orthorhombic Al₄ZnBa₃ [#59] was studied in r²SCAN, where its formation energy from the elements equals -0.28 eV per atom. LiCaSb [Pnma] was studied in r2SCANh, where its formation energy from the elements equals -1.14 eV per atom. Within r2SCAN+rVV10, monoclinic Sn₂HgAs₂ [#12] is found to have a formation energy from the elements of -0.02 eV per atom. Within r2SCAN+rVV10, monoclinic ScYSrTe₄ [#10] is found to have a formation energy from the elements of -1.67 eV per atom. monoclinic SnCdAg₂Se₃S [#8] was studied in r2SCAN+rVV10, where its formation energy from the elements equals -0.39 eV per atom. Within r2SCAN+U, triclinic Co₁₀Sr₁₂O₂₇ [#1] is found to have a formation energy from the elements of -2.18 eV per atom. monoclinic AlCuSeS [#9] was studied in r²SCAN, where its formation energy from the elements equals -0.86 eV per atom. cubic ordered GaAs₀.₂₅P₀.₇₅ [#215] was studied in HSE06, where its formation energy from the elements equals -0.50 eV per atom. Sb2O(SO4)2 [P41212] was studied in r²SCAN, where its formation energy from the elements equals -1.41 eV per atom. cubic IrMoTi₂ [#225] was studied in r²SCAN, where its formation energy from the elements equals -0.68 eV per atom. orthorhombic ZrDy₂S₅ [#62] was studied in HSE06, where its formation energy from the elements equals -2.11 eV per atom. cubic Fe₄MnTi [#216] was studied in r²SCAN, where its formation energy from the elements equals -0.12 eV per atom. monoclinic Hf₅Ge₄ [#14] was studied in r²SCAN, where its formation energy from the elements equals -0.76 eV per atom. TaCo3Ga2 [P-3m1] was studied in r²SCAN, where its formation energy from the elements equals -0.28 eV per atom. BiAsTe3 [P21/m] was studied in r2SCAN+rVV10, where its formation energy from the elements equals -0.08 eV per atom. orthorhombic Fe₂SrOS₂ [#59] was studied in r²SCAN, where its formation energy from the elements equals -1.50 eV per atom. Within HSE06, triclinic InSeO₄H [#2] is found to have a formation energy from the elements of -1.16 eV per atom. Within r²SCAN, tetragonal Ga₄Co₃Mn [#123] is found to have a formation energy from the elements of -0.17 eV per atom. rhombohedral PtZnO₃ [#161] was studied in r²SCAN, where its formation energy from the elements equals -0.99 eV per atom. Within r²SCAN, VZn [P4/mmm] is found to have a formation energy from the elements of -0.15 eV per atom. Within r²SCAN, orthorhombic Ga₄CoSr [#51] is found to have a formation energy from the elements of -0.35 eV per atom. Ti6InBi [Amm2] was studied in PBEsol, where its formation energy from the elements equals -0.17 eV per atom. cubic W₃ZrN₄ [#221] was studied in r²SCAN, where its formation energy from the elements equals -0.26 eV per atom. Ta4C3 [R3m] was studied in r²SCAN, where its formation energy from the elements equals -0.66 eV per atom.